First-principles data

compound & symmetry & case & functional & remark & result \\
\hline
cubic diamond (carbon) & - & substitutional Be neighboring substitutional B, charge 0, spin 1/2, about Cs symmetry, nucleus: C with 3 C at 1.50 to 1.52 Å and 1 Be at 1.68 Å, with the most spin & DD-PBE0 on HSE06 geometries & probably depends on the cell's size & ¹³C isotropic hyperfine parameter a$_{iso}$ 37.9 MHz; dipolar ¹³C hyperfine coupling constant T (A∥ = a$_{iso}$ + 2T) 28.0 MHz; ∫(ρ↑ − ρ↓) dV over the atom's Voronoi cell 0.216 electrons \\
3C-SiC & F-43m & Mg on Si's site, 3C polytype, charge +1, spin 3/2, about Td symmetry, nucleus: C with 4 Si at 1.88 to 1.89 Å, 2.92 Å from the atom with the most spin, mean of 12 alike & r2SCAN on HSE06 geometries & in a test radical the isotropic part was over 25% off the all-electron value & ¹³C isotropic hyperfine parameter a$_{iso}$ 4.27 MHz; dipolar ¹³C hyperfine coupling constant T (A∥ = a$_{iso}$ + 2T) 2.08 MHz \\
BN (boron nitride) & No. 216 & C replacing N neighboring C replacing B, charge +1, spin 1/2, about Cs symmetry, nucleus: C with 1 C at 1.50 Å and 3 N at 1.51 to 1.52 Å, part of the defect, 1.5 Å from the atom with the most spin & PBEsol on HSE06 geometries & - & ¹³C isotropic hyperfine parameter a$_{iso}$ -8.80 MHz; dipolar ¹³C hyperfine coupling constant T (A∥ = a$_{iso}$ + 2T) 0.45 MHz; ∫(ρ↑ − ρ↓) dV over the atom's Voronoi cell 0.000 electrons \\
wurtzite AlN & P63mc & C on N's site next to Hf on Al's site, charge +1, spin 1/2, about C3v symmetry, nucleus: C with 3 Al at 1.97 Å and 1 Hf at 2.09 Å, part of the defect and with the most spin & hybrid DFT (HSE06) & - & ¹³C isotropic hyperfine parameter a$_{iso}$ 55.8 MHz; dipolar ¹³C hyperfine coupling constant T (A∥ = a$_{iso}$ + 2T) 59.0 MHz; ∫(ρ↑ − ρ↓) dV over the atom's Voronoi cell 0.651 electrons; s-projected spin magnetization within the atom's PAW sphere 0.019 electrons; site-projected net spin of p character (PAW sphere) 0.336 electrons \\
monoclinic ZrO2 & P21/c & C on O's site next to Ga on Zr's site, charge 0, spin 1/2, on the O site with 3 Zr at a mean 2.09 Å, about C1 symmetry, nucleus: C with 1 O at 1.43 Å, 1 Ga at 1.92 Å and 2 Zr at 2.21 to 2.76 Å, part of the defect and with the most spin & r2SCAN on HSE06 geometries & this charge is never the stable one; in a test radical the isotropic part was over 25% off the all-electron value & ¹³C isotropic hyperfine parameter a$_{iso}$ 170 MHz; dipolar ¹³C hyperfine coupling constant T (A∥ = a$_{iso}$ + 2T) 68.9 MHz \\
zinc blende indium phosphide & - & C replacing P neighboring C replacing P, charge +1, spin 1/2, about Cs symmetry, nucleus: C with 1 C at 1.26 Å and 3 In at 2.34 to 2.57 Å, part of the defect, 5.12 Å from the atom with the most spin & hybrid DFT (HSE06) & this charge is never the stable one & ¹³C isotropic hyperfine parameter a$_{iso}$ -1.06 MHz; dipolar ¹³C hyperfine coupling constant T (A∥ = a$_{iso}$ + 2T) 0.00 MHz; ∫(ρ↑ − ρ↓) dV over the atom's Voronoi cell -0.001 electrons; site-projected net spin of p character (PAW sphere) -0.001 electrons \\
diamond-cubic germanium & - & substitutional N neighboring substitutional C, at the measured lattice, charge -2, spin 1/2, about C1 symmetry, nucleus: C with 1 N at 1.24 Å and 2 Ge at 2.05 to 2.10 Å, part of the defect, 4.3 Å from the atom with the most spin & hybrid DFT (HSE06) & probably depends on the cell's size & ¹³C isotropic hyperfine parameter a$_{iso}$ 2.04 MHz; dipolar ¹³C hyperfine coupling constant T (A∥ = a$_{iso}$ + 2T) -0.16 MHz; ∫(ρ↑ − ρ↓) dV over the atom's Voronoi cell 0.003 electrons; site-projected net spin of p character (PAW sphere) 0.001 electrons \\
HfZrO4 & Pc & C on O's site next to Sc on Hf's site, polar orthorhombic phase, Hf and Zr in alternate (001) planes, charge 0, spin 1/2, on the O site with 2 Hf and 1 Zr at a mean 2.11 Å, about C1 symmetry, nucleus: C with 1 O at 1.39 Å, 1 Hf at 2.23 Å, 1 Sc at 2.26 Å and 2 Zr at 2.36 to 2.60 Å, part of the defect and with the most spin & DD-PBE0 on HSE06 geometries & this charge is never the stable one & ¹³C isotropic hyperfine parameter a$_{iso}$ 36.8 MHz; dipolar ¹³C hyperfine coupling constant T (A∥ = a$_{iso}$ + 2T) 57.8 MHz; ∫(ρ↑ − ρ↓) dV over the atom's Voronoi cell 0.596 electrons \\